According to DD-r²SCAN, C_Si-H_i in beta-Si3N4 (N↑ − N↓ equivalent to 1 μB at q = 0 and 0 μB at q = -1, higher-lying local minimum at q = -1) (remark: one charge is never the lowest (negative U); it has rearranged away from the named sites; such values missed their lab check) has a full width at half maximum of the emission band at 0 K for electron capture at charge 0 of 0.57 eV and a photoluminescence linewidth at 0 K for recombination of a valence-band hole with the defect in charge state -1 of 0.92 eV.

At the DD-r²SCAN level, the point defect Sc_i in c-Si (total spin moment of 0 μB in the +3 charge state and 1 μB in the +2 charge state) (remark: such values missed their lab check) shows a full width at half maximum of the emission band at 0 K for electron capture at charge +3 of 0.10 eV.

According to r²SCAN, V_C-V_Si in 4H-SiC (on a hexagonal Si lattice site and a quasi-cubic C lattice site, total spin moment 1 μB in the +1 charge state and 2 μB in the 0 charge state) (remark: the spin is unsure; may be a broken-symmetry spin state; such values missed their lab check) has a full width at half maximum of the emission band at 0 K for electron capture at charge +1 of 0.33 eV.

At the DD-r²SCAN level, Ru on Hf's site in monoclinic HfO2 (P21/c) (net spin 1 μB at charge -1 and 0 μB at charge -2) (remark: the host also self-traps holes; such values missed their lab check) shows a photoluminescence linewidth at 0 K for recombination of a valence-band hole with the defect in charge state -2 of 0.53 eV.